Simulation summary

orthorhombic potassium chromate (Cmcm, no. 63) (on the lattice of Ag2CrO4) was studied in MACE-MPA-0 (machine-learned potential), where its lowest zone-center optical phonon frequency (negative if imaginary) equals -139.1 cm⁻¹.
trigonal Ga2AlBAs4 (P3m1, no. 156) was studied in PET-OMAD-S (machine-learned potential), where its lowest zone-center optical phonon frequency (negative if imaginary) equals 48.58 cm⁻¹.
Within PET-OMat-S (machine-learned potential), marcasite-type ruthenium diantimonide (-1.5% biaxial strain in the (100) plane) is found to have a lowest zone-center optical phonon frequency (negative if imaginary) of 85.94 cm⁻¹.
cubic CoCuAl (F-43m, no. 216) was studied in PBEsol, where its lowest zone-center optical phonon frequency (negative if imaginary) equals 216.4 cm⁻¹.
Within PET-OMat-S (machine-learned potential), orthorhombic BaTiInSi2 (Cmmm, no. 65) is found to have a lowest zone-center optical phonon frequency (negative if imaginary) of -32.41 cm⁻¹.
beta-magnesium chloride (+1.5% biaxial strain in the (0001) plane) was studied in PBEsol+D3(BJ), where its lowest zone-center optical phonon frequency (negative if imaginary) equals 171.7 cm⁻¹.
Within PBE, monoclinic ordered Sn0.125Si0.875 (Pm, no. 6) (+0.75% biaxial strain in the (100) plane) is found to have a lowest zone-center optical phonon frequency (negative if imaginary) of 46.73 cm⁻¹.
Within SevenNet-0 (machine-learned potential), cubic HfTa3C4 (Pm-3m, no. 221) (+3% biaxial strain in the (111) plane, other dimensions held) is found to have a lowest zone-center optical phonon frequency (negative if imaginary) of -79.76 cm⁻¹.
monoclinic SnPtS2Te2 (Cm, no. 8) was studied in PET-MAD-S 1.6 (machine-learned potential), where its lowest zone-center optical phonon frequency (negative if imaginary) equals 56.36 cm⁻¹.
HfPd6Ge3Si3 (P-6m2) was studied in PET-OMat-S (machine-learned potential), where its lowest zone-center optical phonon frequency (negative if imaginary) equals -108.6 cm⁻¹.
Within PBE, δ′-NbN (P63/mmc) (-1% biaxial strain in the (0001) plane) is found to have a lowest zone-center optical phonon frequency (negative if imaginary) of 172.8 cm⁻¹.
Within PET-OMAD-S (machine-learned potential), rhombohedral LiVO2 (R-3m, no. 166) (-2% uniaxial strain along [0001]) is found to have a lowest zone-center optical phonon frequency (negative if imaginary) of 302.7 cm⁻¹.
Within GFN1-xTB (tight binding), cubic ordered AlP0.5As0.5 (F-43m, no. 216) is found to have a lowest zone-center optical phonon frequency (negative if imaginary) of 59.16 cm⁻¹.
Within PBE, trigonal Sn3SeTe2 (P-3m1, no. 164) (-1.5% biaxial strain in the (0001) plane) is found to have a lowest zone-center optical phonon frequency (negative if imaginary) of -52.95 cm⁻¹.
Within r2SCAN, trigonal In2AlAs2Sb (P3m1, no. 156) (-2.4% biaxial strain in the (0001) plane) is found to have a lowest zone-center optical phonon frequency (negative if imaginary) of 33.54 cm⁻¹.
Within PBEsol, Mg2GeSiN4 (I-4) is found to have a lowest zone-center optical phonon frequency (negative if imaginary) of 265.6 cm⁻¹, a mean electronic dielectric constant ε∞ of 4.766, an isotropically averaged refractive index n(λ → ∞) of 2.183 and a refractive index difference ne − no of 0.084.